Computed values

[RPBE//r2SCAN+rVV10] Cl-covered Ge(001)-2×1, neutral S atom on Ge's site, 1.28 nm² cell (remark: r2SCAN+rVV10 missed its lab check; includes a rearrangement of the surface): layer-9-to-layer-3 segregation energy, inter-row position, negative values favour segregation = -0.27 eV, third-layer segregation energy under a dimer row, referenced to the ninth layer, negative if favourable = -0.71 eV